DFT results

Calculations on Sn4Si3Ge5 in Cm, no. 8 with DFT (LDA) (remark: doubtful: it includes the strain energy of another functional's geometry) yield an E_f of 0.08 eV per atom. Calculations on ZnGaAlO4 in Imma, no. 74 with DFT-PBEsol yield an E_f of -2.31 eV per atom. With MACE-MPA-0+D3(BJ) (machine-learned potential), we obtain for AlIn3GaP5 in Pm an E_f of -0.28 eV per atom. With DFT-PBE, we obtain for Mg6P3Br2Cl in R32, no. 155 an E_f of -0.77 eV per atom. Calculations on PtPdSi2 in Pmc21 with MACE-MPA-0 (machine-learned potential) yield an E_f of -0.62 eV per atom. Calculations on ordered In0.25Ga0.25Al0.5As0.5Sb0.5 in Fmm2, no. 42 with PBE+D3(BJ) yield an E_f of -0.18 eV per atom. With rev-vdW-DF2, we obtain for Ti2Te2P in R-3m, no. 166 an E_f of -0.95 eV per atom. With DFT-PBE, we obtain for Al5InN6 in C2/m, no. 12 (remark: doubtful: it includes the strain energy of another functional's geometry) an E_f of -0.88 eV per atom.